Calculated properties

We ran r²SCAN on orthorhombic thallium mercury selenide Tl₂HgSe₂ [Pbam, No. 55] and found that its V/N is 31 Å³/atom.
We ran r²SCAN on monoclinic Ga₄AlN₂P₃ [Cm, No. 8] and found that its V/N is 17 Å³/atom.
When tetragonal AuLi₄ intermetallic [I4/m, No. 87] is calculated with MACE-MPA-0 (machine-learned potential), the V/N is 16 Å³/atom.
We ran r²SCAN on monoclinic KGeF₃ [P2₁/m, No. 11] and found that its V/N is 18 Å³/atom.
We ran PBEsol on tetragonal zirconium cobalt silicide ZrCoSi [P4/nmm, No. 129] and found that its V/N is 15 Å³/atom.
We ran PET-OMat-S (machine-learned potential) on tetragonal LaRh₂SbAs [P4/nmm, No. 129] and found that its V/N is 21 Å³/atom.
We ran PBEsol on monoclinic GaAlPSb [P2/m, No. 10] and found that its V/N is 25 Å³/atom.
When tetragonal BaSc₄Al₅ intermetallic [P4/mmm, No. 123] is calculated with r²SCAN, the V/N is 22 Å³/atom.